{"compound": "AlIn4P3As2", "space_group": "R3m, No. 160", "method": "r2SCAN+rVV10", "electron band mass [mₑ]": 0.07}
{"compound": "Al3ScO6", "space_group": "Cm, No. 8", "method": "PBEsol", "remark": "doubtful", "electron band mass [mₑ]": 1.56}